Calculated properties

Ba2 Cr1 O6 Ta1 in Fm3̄m / r²SCAN+U / theoretical least direct gap: 2.93 eV / theoretical band gap with spin-orbit coupling: 2.78 eV
Be1 N4 Sr1 Zr2 in Cmcm / hybrid DFT (HSE06) / theoretical least direct gap: 1.70 eV / theoretical band gap with spin-orbit coupling: 1.47 eV
Br8 Pa1 Pb1 Tl2 in P2/m / hybrid DFT (HSE06) / theoretical least direct gap: 3.21 eV
As1 F3 I1 Rb1 in P1̄ / hybrid DFT (HSE06) / theoretical least direct gap: 4.41 eV / theoretical band gap with spin-orbit coupling: 4.28 eV / theoretical least direct gap with spin-orbit coupling: 4.28 eV
Li1 Na3 O5 Tc1 in P1̄ / hybrid DFT (HSE06) / theoretical least direct gap: 1.89 eV
Cs2 Ni2 Rh1 S4 in Fmmm / hybrid DFT (HSE06) / theoretical least direct gap: 1.37 eV
O2 Pd1 in P3̄m1 / hybrid DFT (HSE06) / theoretical least direct gap: 2.88 eV / theoretical band gap with spin-orbit coupling: 2.46 eV
Pb2 Rb2 Se1 Te2 in C2/m / hybrid DFT (HSE06) / theoretical least direct gap: 1.42 eV / theoretical band gap with spin-orbit coupling: 0.80 eV / theoretical least direct gap with spin-orbit coupling: 0.97 eV
Cs2 Mn1 Te4 Ti1 in Fddd / hybrid DFT (HSE06) / theoretical least direct gap: 1.67 eV / theoretical band gap with spin-orbit coupling: 1.34 eV
Ag2 Al1 F5 in Cmcm / hybrid DFT (HSE06) / theoretical least direct gap: 3.74 eV / theoretical band gap with spin-orbit coupling: 3.65 eV
N3H13S2O8 in C2/c / hybrid DFT (HSE06) / theoretical least direct gap: 7.49 eV / theoretical band gap with spin-orbit coupling: 7.47 eV
Ag1 Cl1 F1 K1 in P6₃mc / hybrid DFT (HSE06) / theoretical least direct gap: 3.55 eV / theoretical band gap with spin-orbit coupling: 3.45 eV / theoretical least direct gap with spin-orbit coupling: 3.45 eV